When a substitutional W impurity at the Sb site (site 2 of 2) in In4Sb3Se (space group I-42m, no. 121) (substitution level 1/12) is calculated with PBEsol, the electronic density of states near the Fermi level (within about 0.4 eV) is 0.345 states/eV per atom.
When Mn substituting for Nb in NbRh (space group P4/mmm) (1 in 16) is calculated with r2SCAN+rVV10, the electronic density of states near the Fermi level (within about 0.4 eV) is 0.729 states/eV per atom.